## SiOCH, modeled as methylated amorphous SiO₂ with 2.8 Si-CH₃ and 1.4 OH per nm², reaction CoCp(CO)2 → Co(C5H5)(CO)* + CO (CoCp(CO)2 = dicarbonyl(cyclopentadienyl)cobalt) at a full inhibitor layer of acetic acid (bound by AcOH + OH* → C2H3O2* + H2O; 0.7 per nm²), 1.45 nm² surface unit cell, gas-phase pressure of 10 Pa
transition-state theory on ωB97M-V//r2SCAN+rVV10 results
remark: not checked against measurements; its electronic state is in doubt; one patch of a glass that a learned potential made; the slab may have a lower form; with estimated vibrations
Arrhenius activation energy of the surface reaction starting from the adsorbed state at 250 °C: 1.63 eV
log10(k/s⁻¹) from the adsorbed state at 250 °C: -3.2
log10 of the reverse rate constant in s⁻¹ at 250 °C: 11.2
log10 of the reaction probability at 250 °C: -13.6

## bare Ru(0001) slab, reaction Si(OH)(OtBu)3 → Si(OH)(OtBu)2* + OtBu* (Si(OH)(OtBu)3 = tris(tert-butoxy)(hydroxy)silane) at a full inhibitor layer of aniline (bound by aniline → C6H6N* + ½ H2; 1.9 per nm²), in-plane cell area 1.57 nm²
optB88-vdW//r2SCAN+rVV10 results
remark: not checked against measurements; from a constrained structure, not a true saddle; the inhibitors move aside, over an unknown barrier
ΔE_TS (vs. separated reactants): 2.11 eV
reaction barrier from the adsorbed state: 3.83 eV
ΔE_TS, inhibited minus uninhibited surface, each at its best site: 3.11 eV

## bare W(110) slab, Hf(NO3)4 adsorbed on a full inhibitor layer of butanethiol (bound by BuSH → C4H9S* + ½ H2; 6.1 per nm²), 1.48 nm² surface unit cell, gas-phase pressure of 10 Pa
transition-state theory on r2SCAN+rVV10 results
remark: not checked against measurements; the adsorbed precursor is ionized, so this holds only at about one per cell; with estimated vibrations
log10(θ) at adsorption-desorption equilibrium for the intact molecule, 250 °C, reactions ignored: -6.5

## pristine (100) surface of TiN, reaction Ru(tmm)(CO)3 → Ru(tmm)(CO)2* + CO* (Ru(tmm)(CO)3 = tricarbonyl(trimethylenemethane)ruthenium) at a full inhibitor layer of 1,3-diisopropylimidazol-2-ylidene (bound by IiPr → C9H15N2* + ½ H2; 1.7 per nm²), 1.78 nm² surface unit cell, gas-phase pressure of 10 Pa
transition-state theory on r2SCAN+rVV10 results
remark: not checked against measurements; from a constrained structure, not a true saddle; its electronic state is in doubt; with estimated vibrations
Arrhenius activation energy of the surface reaction starting from the adsorbed state at 250 °C: 1.03 eV
log10(ν / s⁻¹) of the reaction out of the adsorbed state at 250 °C: 13.1
log10(k/s⁻¹) from the adsorbed state at 250 °C: 3.2
log10 of the reverse rate constant in s⁻¹ at 250 °C: 9.5
lg(r_f / s⁻¹) per site, reverse reaction excluded, T = 250 °C: -3.6

## amorphous HfO₂ with 6.7 OH per 100 Å² of surface, reaction [C4H9S]* + HfCp(OMe)3 → OMe* + [C4H9S]Hf(C5H5)(OMe)2 (HfCp(OMe)3 = (cyclopentadienyl)trimethoxohafnium) at a full inhibitor layer of butanethiol (bound by BuSH + OH* → C4H9S* + H2O; 3.3 per nm²), in-plane cell area 1.19 nm²
r2SCAN+rVV10 results
remark: not checked against measurements; one patch of a glass that a learned potential made
reaction energy from the separated reactants to the separated products: 0.04 eV

## bare Cu(111), bis(cyclopentadienyl)dimethylhafnium adsorbed on a full inhibitor layer of pyridine (bound by pyridine → C5H4N* + ½ H2; 4.7 per nm²), 1.48 nm² cell
transition-state theory on optB88-vdW//r2SCAN+rVV10 results
remark: not checked against measurements; with estimated vibrations
molecular desorption activation energy from the local Arrhenius slope at 250 °C: 0.66 eV
lg(k_des/s⁻¹), molecular desorption, T = 150 °C: 9.9
lg(k_des/s⁻¹), molecular desorption, T = 250 °C: 11.5
lg(k_des/s⁻¹), molecular desorption, T = 350 °C: 12.5